DFT results

compound  symmetry  case  theory  LDA energy above the lower-energy polymorph in the trial report [meV/atom]
ZrRhSb  Pnma  compare: structure  LDA against the same structure relaxed again  171